| Compound | System | Functional | Remark | EF − EV [eV] | Shift of the absorption edge to higher energy [eV] | Optical effective mass of the conduction electrons [m_e] | ωp (unscreened) [eV] |
|---|---|---|---|---|---|---|---|
| InN:Te (P6₃mc) with [Te] = 4.5×10²⁰ cm⁻³ (1.39% of N sites) | periodically repeated neutral dopants, lattice constants fixed at the undoped r2SCAN values, no SOC | LAK on r2SCAN geometries | the same calculation in HSE06 missed its lab check | 1.522 | 1.279 | 0.326 | 1.37 |